Simulation summary

[PBE] Cu1 Li2 Rb1 S2 (P-6m2) (remark: doubtful): density of states within about 0.2 eV of the Fermi level = 0.068 states/eV per atom
[r²SCAN] HfNi4Sn (F-43m): density of states within about 0.2 eV of the Fermi level = 0.794 states/eV per atom
[PBEsol] Se6 Sn1 Sr1 Ti2 (P4/mmm), at 3 GPa (remark: doubtful): density of states within about 0.2 eV of the Fermi level = 0.371 states/eV per atom
[LDA] IrPtCoAl3 (P4mm): density of states within about 0.2 eV of the Fermi level = 0.385 states/eV per atom
[SCAN] CoMg (P-6m2): density of states within about 0.2 eV of the Fermi level = 0.843 states/eV per atom, mean Fermi velocity = 3.487 10⁵ m/s, spin polarisation near the Fermi level = -63.47 %, largest spin moment on one atom = 1.812 μB
[PBEsol] O5 Ti1 W1 (Amm2), [100]–[010] shear strain: +6.75%: density of states within about 0.2 eV of the Fermi level = 0.089 states/eV per atom, energy relative to the unstrained cell = 11.94 meV/atom, shear stress = 4.376 GPa
[WC] NbTaTi2Si4 (Pmm2): density of states within about 0.2 eV of the Fermi level = 0.554 states/eV per atom
[r²SCAN] Au4 Ru1 (R-3m): density of states within about 0.2 eV of the Fermi level = 0.491 states/eV per atom, spin polarisation near the Fermi level = -22.95 %, largest spin moment on one atom = 1.465 μB
[r²SCAN] As1 Ga4 N2 P1 (P3m1), +0.75% strain applied along the [0001] axis: density of states within about 0.2 eV of the Fermi level = 0.065 states/eV per atom
[PBEsol] ordered Ta0.75Nb0.25C (Cmmm), -3% strain applied along the [010] axis: density of states within about 0.2 eV of the Fermi level = 0.330 states/eV per atom
[PBE] Co1 Cu1 Ni1 (P3m1): density of states within about 0.2 eV of the Fermi level = 1.122 states/eV per atom, mean Fermi velocity = 2.913 10⁵ m/s, spin polarisation near the Fermi level = -69.03 %, largest spin moment on one atom = 1.654 μB
[r²SCAN] A15 Mo3Pt (Pm-3n) (remark: doubtful): density of states within about 0.2 eV of the Fermi level = 0.900 states/eV per atom
[r²SCAN] Ni2 Pd1 Sn1 (Fm-3m): density of states within about 0.2 eV of the Fermi level = 0.558 states/eV per atom, mean Fermi velocity = 6.058 10⁵ m/s
[AM05] Cr1 Ni1 Se2 (P-3m1): density of states within about 0.2 eV of the Fermi level = 0.665 states/eV per atom, mean Fermi velocity = 3.312 10⁵ m/s, spin polarisation near the Fermi level = 51.52 %, largest spin moment on one atom = 2.655 μB
[rSCAN] As2 S2 Sc2 Zr1 (Pmmm): density of states within about 0.2 eV of the Fermi level = 0.369 states/eV per atom
[SCAN] Nb1 Si4 V1 (C2/m) (remark: doubtful: the average over energy may be far from the value at the Fermi level itself, and can even change the other way): density of states within about 0.2 eV of the Fermi level = 0.337 states/eV per atom
[r²SCAN] Pt1 S1 Se3 Zr1 (P3m1): density of states within about 0.2 eV of the Fermi level = 0.098 states/eV per atom
[PBE+D3(BJ)] Fe1 I2 P2 Ta1 (P-6m2): density of states within about 0.2 eV of the Fermi level = 0.607 states/eV per atom, spin polarisation near the Fermi level = -33.78 %, largest spin moment on one atom = 1.294 μB
[GFN1-xTB (tight binding)] Nb1 S1 Se1, 2D sheet: density of states within about 0.2 eV of the Fermi level = 1.535 states/eV per atom, mean in-plane Young's modulus of the sheet = 37.86 N/m
[LDA] ScVZn2 (P4/mmm), +3.6% shear strain between [100] and [001]: density of states within about 0.2 eV of the Fermi level = 1.071 states/eV per atom, mean Fermi velocity = 1.851 10⁵ m/s, spin polarisation near the Fermi level = 6.72 %, largest spin moment on one atom = 0.840 μB
[PBE+SOC] Si4 Ta1 Ti3 (Pmmm), -3% strain applied along the [001] axis: density of states within about 0.2 eV of the Fermi level = 0.610 states/eV per atom
[revTPSS] Li1 S2 Sb1 (Pmmm): density of states within about 0.2 eV of the Fermi level = 0.344 states/eV per atom, mean Fermi velocity = 5.360 10⁵ m/s
[PBE] Ca1 Fe4 Ti1 (F-43m) (remark: doubtful): density of states within about 0.2 eV of the Fermi level = 0.721 states/eV per atom, spin polarisation near the Fermi level = 20.28 %, largest spin moment on one atom = 1.770 μB
[r²SCAN] Al3 Cu2 Ir1 (Cmmm): density of states within about 0.2 eV of the Fermi level = 0.228 states/eV per atom
[r2SCAN+rVV10] Au1 Sb1 Sn8 (C222), (001) in-plane biaxial strain of +1.5%: density of states within about 0.2 eV of the Fermi level = 0.459 states/eV per atom
[r2SCAN+rVV10] tantalum mononitride (TaN) (P63mc): density of states within about 0.2 eV of the Fermi level = 0.186 states/eV per atom, mean Fermi velocity = 2.801 10⁵ m/s
[SCAN] YReFe2Si2 (Cmmm), on the lattice of YReRu2Si2: density of states within about 0.2 eV of the Fermi level = 0.715 states/eV per atom, spin polarisation near the Fermi level = -19.21 %, largest spin moment on one atom = 2.495 μB
[LDA (VWN)] Cd2 Mg1 O6 Te1 (Fm-3m): density of states within about 0.2 eV of the Fermi level = 0.024 states/eV per atom
[LDA] Al2 Nb3 W3 (R32): density of states within about 0.2 eV of the Fermi level = 0.918 states/eV per atom
[r2SCAN+rVV10] Hf1 S2 Ta1 Te2, 2D sheet: density of states within about 0.2 eV of the Fermi level = 0.463 states/eV per atom
[PBE+D3(BJ)] NaGaSSe (R3m): density of states within about 0.2 eV of the Fermi level = 1.069 states/eV per atom, mean Fermi velocity = 2.171 10⁵ m/s
[PBEsol] Al4 Cu1 Ru1 (Cmmm), (100) in-plane biaxial strain of -0.5%: density of states within about 0.2 eV of the Fermi level = 0.323 states/eV per atom, energy relative to the unstrained cell = 0.568 meV/atom, mean in-plane stress, positive in tension = -1.296 GPa